the gas-phase reaction Al(CH3)2Cl + PH3 → Al(CH3)(PH2)Cl + CH4 was studied in ωB97X-D3(BJ), where its Al–P internuclear separation for the new bond in the first-listed product equals 2.30 Å, its Mayer bond order of the new Al-P bond in the first product equals 1.10, its Hirshfeld partial charge on the Al atom of the first product equals 0.50 e, its H-C bond length in the second product (bond formed by the reaction) equals 1.10 Å and its H–C Mayer bond order in the second product (new bond) equals 1.00.